Computed values

amorphous SiN:H network in which H makes up 20% of the atoms (Si44N62H26 cell), reaction Si-H + H2O → Si-OH + H2 of one molecule with one Si-H bond, for one representative 1.48 Å bond, attacked Si with Si–H 1.48 Å and Si–N 1.74, 1.75 and 1.78 Å, leaving H bonded to 1 Si; r2SCAN+rVV10 (remark: this method missed its lab check on reaction energies; the glass is a bond-switching model); overall reaction energy from the separated molecule and glass to the reacted glass and gaseous by-product (negative if exothermic) -1.16 eV
Si(OSiH3)(OH)F-OSiH3 cluster model of SiO2 at the second transition state of H3PO4-mediated Si–O bond hydrolysis in water, 3 further explicit waters, etchant at 1 mol/L, associative path; at this point: H transfer; B3LYP-D4/C-PCM; interatomic distance r(Si-O) for the bond to the departing group 1.756 Å; abs(ν_imag) 326 1/cm
WCl5···HCOOH precursor complex on the gas-phase protolysis pathway to W(HCOO)Cl4 + HCl, spin doublet; ωB97X-D3(BJ); r_W–Cl (bond cleaved in the reaction) 2.40 Å; Mayer bond order (MBO) of the W–Cl bond cleaved during the reaction 0.83; r_H–O (bond cleaved in the reaction) 1.00 Å; Mayer bond order (MBO) of the H–O bond cleaved during the reaction 0.85; distance between the W and O atoms that become bonded in the reaction 2.22 Å; W–O Mayer BO (bond made in the reaction) 0.37
Gd,F-codoped polar orthorhombic HfO2 (Pca2₁) with Gd on 6.25% of cation sites and F on 3.12% of anion sites, stress-free, one Hf30Gd2O62F2 SQS, monodomain, 1 = long axis, 3 = polarization direction with fluorite as the nonpolar reference; LDA (remark: not checked against measurements); e33 -1.41 C m⁻²; e31 -1.22 C m⁻²; e32 -1.28 C m⁻²; e15 -0.14 C m⁻²; e24 0.73 C m⁻²
MoF adsorbed on Mo(321) precovered with 5.4 F per nm², 1.11 nm² cell; r2SCAN+rVV10//rev-vdW-DF2 (remark: the same calculation in rev-vdW-DF2 missed its lab check on clean surfaces; the layer rearranges into a higher form than its reference, and a lower one may exist); E_form (ref. Mo(s), HF(g), H2(g)) -0.50 eV; weakening of adsorption relative to the clean surface (positive if weaker) 0.76 eV
niobium at the coincidence-lattice interface of molybdenum (110) with the tantalum-terminated (0001) face of WC-type TaN, solute at the most compressed of the Mo sites, 1.05 nm² of interface per solute, matching 15:14 surface unit cells, rotated 0.4°, TaN at 1.4% and -0.7% strain; r²SCAN (remark: not checked against measurements; an idealized interface, with no sites tried inside the TaN); ΔE_seg (bulk Mo substitutional reference, negative = exothermic segregation) 0.04 eV
bare (110) surface of rutile TiO2, Hf atom (in C6H18HfN3; bonded to 3 N, and to 3 O of the surface) of the adsorbed product of the step Hf(NMe2)4 → Hf(NMe2)3* + NMe2*, surface coverage 0.87 nm⁻²; PBEsol ΔSCF on r2SCAN+rVV10 geometries (remark: not checked against measurements; the product may have lower forms; less sure for a transition metal in a compound); BE(Hf 4f7/2) − BE(Hf 4f7/2, Hf bonded to 4 N in gaseous Hf(NMe2)4) 1.37 eV
monoclinic ZrO2 (No. 14), complex formed by H at an interstitial site and H at an interstitial site, charge -1, spin 1/2, about C1 symmetry, nucleus: Zr with 7 O at 2.05 to 2.28 Å, 5.72 Å from the atom with the most spin; DD-PBE0 on HSE06 geometries (remark: hardly checked against measurements for such a metal; this charge is never the stable one; the orbital term is left out, and may be large; the isotropic part lacks core polarization); anisotropic component (A∥ − A_iso)/2 of the ⁹¹Zr hyperfine tensor 0.33 MHz
bare tungsten(110), reaction Hf(NMe2)4 → C8H23HfN4* + H* (by C-H scission; Hf(NMe2)4 = tetrakis(dimethylamido)hafnium) at a full inhibitor layer of 3-hexyne (bound by hexyne → C6H9* + ½ H2; 3.4 per nm²), cell footprint 1.48 nm²; optB88-vdW//r2SCAN+rVV10 (remark: not checked against measurements; a product has no bond to the surface, and might desorb); reaction energy from the separated reactants to the adsorbed products 0.02 eV
amorphous indium zinc oxide with an atomic In:Zn ratio of 1:1, O atom (bonded to 2 In and 1 Zn; 3.79 Å from the defect) at an O vacancy (charge 0; the missing O was bonded to 3 In and 1 Zn; nearest metals Zn at 1.9 Å, In at 2.1 Å, In at 2.2 Å, In at 2.7 Å and Zn at 3.3 Å); r²SCAN (remark: such values missed their lab check; a learned potential made the glass; the structure isn't a minimum in HSE06; it may ionize in a larger cell; the sign means little, as η is near 1); ¹⁷O QCC (C_Q) 3.63 MHz; EFG asymmetry parameter η 0.97
a-In–Ga–Zn–O with cation ratio In:Ga:Zn = 5:1:3, O atom (bonded to 2 In and 2 Zn; 3.57 Å from the defect) at interstitial H (charge -1; as a hydroxyl; nearest metals Ga at 2.4 Å, Ga at 2.6 Å, Zn at 2.6 Å, In at 2.7 Å and In at 2.8 Å); LAK on r2SCAN geometries (remark: such values missed their lab check; a learned potential made the glass; it may ionize in a larger cell; metals trap two of the electrons, and in HSE06 such forms are almost never as stable as charge +1; includes a lasting rearrangement of the glass); ¹⁷O QCC (C_Q) 2.51 MHz
cubic IrAl (No. 221), freestanding 4.02 nm thick membrane with (110) surface orientation, made, at 300 K, for charge transport in the [001] direction in a slab of 19 atomic planes; r²SCAN (remark: not checked against measurements); Sharvin conductance per unit width 20.4 G₀/nm; ballistic conductance per unit cross-sectional area 0.393 ×10¹⁵ S/m²; ballistic conductance per unit area normalised by its bulk value 1.22; ratio of electrical conductivity to that of the bulk for a common constant relaxation time 0.970
a-In–Ga–Zn–O with cation ratio In:Ga:Zn = 3:1:2, O atom (bonded to 1 In, 1 Ga and 1 Zn; 3.19 Å from the defect) at an O vacancy holding one H (charge +1; as H on metal; the missing O was bonded to 3 In and 1 Ga; nearest metals In at 2.0 Å, In at 2.2 Å, In at 2.3 Å, Ga at 2.8 Å and Zn at 3.2 Å); HSE06 on r2SCAN geometries (remark: such values missed their lab check; a learned potential made the glass); ¹⁷O QCC (C_Q) 5.23 MHz
unsupported (011) nanosheet comprising 8 cationic layers of m-HfO2 (P21/c), surface loading of 1 NH3 for every 37 Å² of each face; r2SCAN+rVV10 (remark: not checked against measurements; sensitive to the arrangement of H); vacuum-level difference ΔE_vac between the two sides (absolute value) 0.01 eV; ΔIP vs. bare film (bulk VBM reference, mean of both surfaces) -0.20 eV
reaction [Cu(C2O4)(H2O)4] + C2O4²⁻ ⇌ [Cu(C2O4)2(H2O)]²⁻ + 3 H2O in aqueous solution, ligand, in any protonation state: oxalate; LC-ωPBE-D3(BJ)/SMD//B3LYP-D4 with no outer waters (remark: the same calculation in ωB97M-V/SMD missed its lab check; the method's mean absolute error on like measurements is 8.8 log units); log10 K_assoc at T = 25 °C 15.8
a-In–Ga–Zn–O with cation ratio In:Ga:Zn = 1:3:6, O atom (neighbours Zn at 1.94 Å (which has 4 O), Zn at 1.95 Å (5 O), Zn at 1.97 Å (4 O), In at 2.08 Å (6 O)), defect-free, melt-quenched sample 2; LAK ΔSCF on r2SCAN geometries (remark: not checked against measurements; a learned potential made the glass); O 1s XPS binding energy shift vs. the mean over O atoms in the defect-free film -0.44 eV